Computed values

Compound, Symmetry, Theory, Remark, Bulk elastic modulus [GPa]
TaZr2, "P6/mmm, No. 191", DFT (PBEsol), -, 131
Lu4SiGe3S4, I-42m, DFT (PBEsol), -, 94
VW2N3, "Cm, No. 8", DFT (PBEsol), -, 392
TiWVC3, "P3m1, No. 156", HSE06 hybrid DFT, -, 340
K2VCl3F, "Immm, No. 71", PET-OMat-S (machine-learned potential), not the ground state, 27
BaPbTe2, "R-3m, No. 166", PET-MAD-S 1.6 (machine-learned potential), -, 35
TiNbWCu, "Pmmm, No. 47", MACE-MPA-0 (machine-learned potential), -, 176
Ba3SrBi2In2S10, "Cm, No. 8", PET-OMat-S+D3(BJ) (machine-learned potential), -, 44
La2RuRhGe2, "P-4m2, No. 115", DFT (PBEsol), -, 80
ScInAl2N4, Cm, PET-OMat-S (machine-learned potential), -, 152
TaAgAl, "Imma, No. 74", EAM (force field), -, 132
Bi2OTe2, "Cmc21, No. 36", PET-OMat-S (machine-learned potential), -, 25
In2AlGaP2Sb2, "Cm, No. 8", DFT (PBEsol), -, 59
MoSnO2, "C2/m, No. 12", rVV10, -, 94
TiAgCl6, P-1, SevenNet-l3i5 (machine-learned potential), -, 7
NiPtAl2, I-4m2, MACE-MPA-0 (machine-learned potential), -, 178
TiPtNi2, "Cmcm, No. 63", DFT (PBEsol), -, 232
V2MoAu, P4/mmm, HSEsol, -, 231
Y2ZrScSn4, "Cm, No. 8", DFT (PBEsol), -, 81
Hg8Se5Te3, P3m1, Stillinger-Weber (force field), -, 47
CsRbHfBr6, "I-4, No. 82", PET-MAD-S 1.6 (machine-learned potential), -, 12
Zr3Cu4Ga2, "P-62m, No. 189", PET-MAD-S 1.6 (machine-learned potential), -, 121
BeZnSi2Sb3P, P1, DFT (PBEsol), -, 66
Cs2Rb3AgO2Te, "Pmm2, No. 25", DFT (PBEsol), -, 21
Mg2ZnSe2Te, "I-4m2, No. 119", DFT (PBEsol), -, 48
Hf2ZrTaSi2, "Fmm2, No. 42", DFT (PBEsol), -, 163
InGa3Al4Sb8, "R3m, No. 160", DFT (PBEsol), -, 51
Ti2FeH2, I4/mmm, HSE06 hybrid DFT, -, 186
YSc3S4, Pm-3m, PET-OMAD-S (machine-learned potential), -, 104
In3GaAsPSb2, "Cm, No. 8", PET-OMat-S+D3(BJ) (machine-learned potential), -, 50
In5P3Sb2, "R3m, No. 160", DFT (PBEsol), -, 54
NbMo2, Cmcm, PET-OMAD-S (machine-learned potential), -, 223